DFT results

| crystal | symmetry | case | experimental value | theory | magnetic moment [μ_B/atom] |
|---|---|---|---|---|---|
| cochromite (CoCr2O4) | - | (001) biaxial strain, ε_∥ = -2.4%, ε_⊥ = 0 | unstrained CoCr2O4 (spinel, Fd-3m): saturation moment per atom = 0.0257 μB | DFT (PBEsol) | 1.25 |
| Fe | Fd-3m | - | Fe (cubic): saturation moment per atom = 2.22 μB (low temperature) | DFT (PBE) | 2.38 |